First-principles data

Task: estimate the DFT (PBEsol) result for Nb-site Pb in lithium niobite (LiNbO$_2$) (1 out of 8).
Answer: substitution energy 7.52 eV

Q: What does r2SCAN+SOC give for Rb-site K (8-fold site) in rhombohedral rubidium cadmium chloride (Rb$_4$CdCl$_6$) [R$\bar{3}$c] (1 out of 16) (remark: doubtful: it includes the strain energy of another functional's geometry)?
A: The substitution energy is 0.10 eV.

Q: What does r2SCAN+rVV10 give for Fe-site Ni (site 2 of 2) in monoclinic ordered Rb$_{0.5}$K$_{0.5}$FeSe$_2$ [C2] (1 out of 8)?
A: The substitution energy is 0.97 eV.

Task: estimate the MACE-MPA-0 (machine-learned potential) result for Ca substituting for Mg in Mg2Ga [P63/mmc] (1 in 36).
Answer: substitution energy -0.44 eV

Task: estimate the HSE06 hybrid DFT result for Al-site Zn in trigonal ordered In$_{0.75}$Al$_{0.25}$As$_{0.25}$Sb$_{0.75}$ [P3m1] (1 out of 4).
Answer: substitution energy 0.52 eV

Q: What does PET-OMat-S (machine-learned potential) give for vanadium-site Re in CsCl-type VRu (1 out of 16)?
A: The substitution energy is 0.90 eV.

Q: What does PET-OMat-S (machine-learned potential) give for Hf-site Cr in hexagonal hafnium diboride (1 out of 8)?
A: The substitution energy is 2.65 eV.

Q: What does r2SCAN+SOC give for Cd-site Ga (site 3 of 3) in monoclinic ordered Mg$_{0.125}$Cd$_{0.375}$Zn$_{0.5}$O [Pm] (1 out of 6) (remark: doubtful: it includes the strain energy of another functional's geometry)?
A: The substitution energy is -1.67 eV.

Task: estimate the HSE06 hybrid DFT result for Ti substituting for Bi (site 2 of 2) in Ca2Bi2O7 [Imma] (1 in 8).
Answer: substitution energy -5.51 eV

Q: What does rev-vdW-DF2 give for Hf-site La (next to 3 S and 3 Se) in trigonal ordered HfSSe$_{0.25}$Te$_{0.75}$ [P3m1] (1 out of 12) (remark: doubtful: it includes the strain energy of another functional's geometry)?
A: The substitution energy is -0.15 eV.

Task: estimate the DFT (PBEsol) result for N-site As in rhombohedral lanthanum aluminum nitride (La$_3$AlN) [R$\bar{3}$m] (1 out of 7).
Answer: substitution energy 2.48 eV

Task: estimate the r2SCAN meta-GGA result for Sr-site Zr in hexagonal strontium nickel zinc phosphide (Sr$_2$NiZn$_2$P$_3$) [P6$_3$/mmc] (1 out of 12).
Answer: substitution energy 0.36 eV